## La₃Hg₂ (space group I4/mmm)
r²SCAN results
hyperbolic bandwidth: 0.00 eV
average interband dielectric loss factor ε″ over the 800–2500 nm band: 40

## Mg₁₄SnSb (space group P6̄m2)
r²SCAN results
hyperbolic bandwidth: 0.00 eV
average interband dielectric loss factor ε″ over the 800–2500 nm band: 78

## Sr₂MgPt₃Al₄ (space group P4̄m2)
r²SCAN results
hyperbolic bandwidth: 0.00 eV
average interband dielectric loss factor ε″ over the 800–2500 nm band: 35

## SrSn₂Ge₂ (space group P3̄m1)
r²SCAN results
hyperbolic bandwidth: 0.39 eV
average interband dielectric loss factor ε″ over the 800–2500 nm band: 12

## YbIrIn₅ (space group P4/mmm)
r²SCAN results
hyperbolic bandwidth: 0.00 eV
average interband dielectric loss factor ε″ over the 800–2500 nm band: 36

## BaPd₃Bi (space group Imma)
r²SCAN+rVV10 results
hyperbolic bandwidth: 0.00 eV
average interband dielectric loss factor ε″ over the 800–2500 nm band: 24

## AuIn5 (space group C2/m)
r²SCAN results
hyperbolic bandwidth: 0.00 eV
average interband dielectric loss factor ε″ over the 800–2500 nm band: 71

## Mg₃Ag₅ (space group P4/mmm)
r²SCAN results
hyperbolic bandwidth: 0.00 eV
average interband dielectric loss factor ε″ over the 800–2500 nm band: 30

## TiTaPd₂ (space group P4/mmm)
r²SCAN results
hyperbolic bandwidth: 0.00 eV
average interband dielectric loss factor ε″ over the 800–2500 nm band: 40

## Mg8Zr (space group I4/mmm)
r²SCAN results
hyperbolic bandwidth: 0.00 eV
average interband dielectric loss factor ε″ over the 800–2500 nm band: 55

## Y₄CoRh₃ (space group P4/mmm)
r²SCAN results
hyperbolic bandwidth: 0.00 eV
average interband dielectric loss factor ε″ over the 800–2500 nm band: 34

## Mg₂NiRuGe₂ (space group Ibam)
r²SCAN results
hyperbolic bandwidth: 0.00 eV
average interband dielectric loss factor ε″ over the 800–2500 nm band: 28